Calculated properties

According to transition-state theory on r2SCAN+rVV10, a single Sb adatom on W(100) (remark: this method missed its lab check on barriers; the slab's magnetism may be an artefact) has a hopping rate per path in the second easiest direction at 25 °C of 6.9e-13 s⁻¹, a hopping rate per path in the second easiest direction at 100 °C of 6.5e-08 s⁻¹, a hopping rate per path in the second easiest direction at 250 °C of 0.030 s⁻¹ and a hopping rate per path in the second easiest direction at 400 °C of 42 s⁻¹.
At the transition-state theory on PBEsol with r2SCAN+rVV10's prefactor level, one adsorbed Pd atom on an Cu(110) substrate (remark: the same calculation in r2SCAN+rVV10 missed its lab check on barriers) shows a hopping rate per path in the second easiest direction at 25 °C of 6e-17 s⁻¹, a hopping rate per path in the second easiest direction at 100 °C of 3.5e-11 s⁻¹, a hopping rate per path in the second easiest direction at 250 °C of 0.00013 s⁻¹ and a hopping rate per path in the second easiest direction at 400 °C of 0.57 s⁻¹.